Crystal, Symmetry, System, Functional, Remark, Result
Ba1 P1 Pt1, "P213, #198", "neutral interstitial C atom (C_i), supercell of 24 atoms", DFT-PBE, -, average DOS within approximately ±0.4 eV of the Fermi level 0.399 states/eV per atom
Hf1 O4 W1, "P-1, #2", "Nb at the W position (Nb_W), x_Nb = 25%", DFT-PBEsol, -, average DOS within approximately ±0.4 eV of the Fermi level 0.465 states/eV per atom
Al1 Fe3, "Fm-3m, #225", "In at the Al position (In_Al), 1 in every 8 substituted", DFT (r2SCAN), "doubtful: the average over energy may be far from the value at the Fermi level itself, and can even change the other way", average DOS within approximately ±0.4 eV of the Fermi level 0.737 states/eV per atom; near-E_F spin polarization -53.42 %
SnSiGe2, P3m1, -, DFT (LDA), -, average DOS within approximately ±0.4 eV of the Fermi level 0.074 states/eV per atom
Au2 P2 Pb1, "Cmcm, #63", "neutral Au-on-Pb antisite (Au_Pb), supercell of 30 atoms", DFT-PBEsol, -, average DOS within approximately ±0.4 eV of the Fermi level 0.310 states/eV per atom
C1 Ge7, "Cm, #8", -, DFT (LDA), -, average DOS within approximately ±0.4 eV of the Fermi level 0.101 states/eV per atom
TaW2N3, P-6m2, "neutral N vacancy (next to 6 W), 24-atom cell", DFT (r2SCAN), -, average DOS within approximately ±0.4 eV of the Fermi level 0.262 states/eV per atom
bcc Sn, "Im-3m, #229", -, DFT-PBEsol, doubtful, average DOS within approximately ±0.4 eV of the Fermi level 0.530 states/eV per atom
thiospinel Co2CuS4, -, -, TPSS, -, average DOS within approximately ±0.4 eV of the Fermi level 0.488 states/eV per atom
Al1 Mo1 Ti2, "Fm-3m, #225", "neutral Mo-on-Al antisite (Mo_Al), supercell of 32 atoms", DFT-PBEsol, "doubtful: the average over energy may be far from the value at the Fermi level itself, and can even change the other way", average DOS within approximately ±0.4 eV of the Fermi level 0.766 states/eV per atom
Mo1 N2 W1, "P3m1, #156", "neutral W vacancy (V_W) (site 2 of 2), supercell of 32 atoms", DFT-PBEsol, -, average DOS within approximately ±0.4 eV of the Fermi level 0.361 states/eV per atom
TaNiAl2, I-4m2, "Zn substituting for Ni, 1 in 9", DFT-PBE, -, average DOS within approximately ±0.4 eV of the Fermi level 0.745 states/eV per atom
B8 Hf2 Nb1 Ta1, "Pmmm, #47", -, DFT-PBE, -, average DOS within approximately ±0.4 eV of the Fermi level 0.231 states/eV per atom
covellite CuS, "P63/mmc, #194", "Br at the S position (Br_S) (4-fold site), x_Br = 16.7%", DFT-PBEsol, doubtful, average DOS within approximately ±0.4 eV of the Fermi level 0.545 states/eV per atom
Sn1 Ta3, "Pm-3n, #223", "Zr at the Ta position (Zr_Ta), 1 in every 24 substituted", DFT-PBE, doubtful, average DOS within approximately ±0.4 eV of the Fermi level 0.960 states/eV per atom
BaNbS3, P63/mmc, -, DFT (r2SCAN), "doubtful: the average over energy may be far from the value at the Fermi level itself, and can even change the other way", average DOS within approximately ±0.4 eV of the Fermi level 0.401 states/eV per atom